Calculated properties

compound & symmetry & system & functional & remark & electron affinity χ [eV] & experiment \\
\hline
Ge2SSe & Pmc21 & sheet, 1 layer & rVV10 & - & 3.44 & - \\
stishovite (SiO2) & P42/mnm & (100) surface, 6.4 Å film & PBE0@PBE & - & 3.26 & SiO2 (phase not stated): electron affinity = 0.9 eV \\
In$_2$AlP$_2$As & P3m1 & (11$\bar{2}$0) slab, 6.2 Å film & PW91 & - & 4.57 & - \\
(100)-oriented MgCuO₂ surface & Pmn2₁, #31 & 6.6 Å film & DFT (PBEsol) & - & 5.24 & - \\
SnO$_2$ & P3$_2$21 & (0001) slab, 14.6 Å film & DFT (PBE) & - & 5.47 & SnO2 (P42/mnm): electron affinity = 4.8 eV \\
GePbCSn & R3m & (11$\bar{2}$0) slab, 4.1 Å film & PBE+D3(BJ) & - & 4.11 & - \\
Cd$_3$MgZn$_2$O$_6$ & P31m & (10$\bar{1}$0) slab, 15.2 Å film & HSE06@PBE & - & 4.80 & - \\
In$_2$Ga$_4$Se$_3$Te$_2$S & - & 2D slab & WC & doubtful & 3.64 & - \\
CsLi2Cl3 & Cmcm & (110) surface, 14.6 Å film & MS2 & - & 1.09 & - \\
Cd$_3$ZnS$_2$Se$_2$ & R3m & (11$\bar{2}$0) slab, 10.3 Å film & PBE+D3 & - & 4.07 & - \\
GeSe & - & neutral Se vacancy in a sheet, 36-atom cell & DFT (LDA) & - & 3.83 & - \\
Ge$_2$Sb$_4$Se$_3$Te$_5$ & - & neutral missing Te atom (site 1 of 5) in a sheet, 28-atom cell & HSE06@PBE & doubtful & 5.05 & - \\